A C atom (in a molecule with no bond to the surface; bonded to H, 2 C and Zr; one of 5 alike) of intact adsorbed ZrCp(NMe2)3 on α-cristobalite SiO2(101) with 4.9 single silanols per nm² (coverage 0.61 per nm²) was studied in PBEsol ΔSCF on r²SCAN+rVV10 geometries (remark: its lab check passed, but had no case like this; at best metastable, as a reacted form is lower), where its E_B(C 1s) (adsorbate-free surface E_vac = 0, calibrated to one experimental line) equals 290.28 eV.
Within HSE06 ΔSCF on r²SCAN+rVV10 geometries, a C atom (in C2H6ClSi; bonded to 3 H and Si; one of 2 alike) of reacted SiMe2Cl2 (split into C2H6ClSi (on Hf and O) and Cl (on Hf)) on OH-terminated m-HfO2(-111) (terminal OH: 2.3 nm⁻², bridging OH: 2.3 nm⁻²) (coverage 0.76 × 10¹⁴ cm⁻²) (remark: its lab check passed, but had no case like this; other products may be lower) is found to have an E_B(C 1s) (adsorbate-free surface E_vac = 0, calibrated to one experimental line) of 289.21 eV.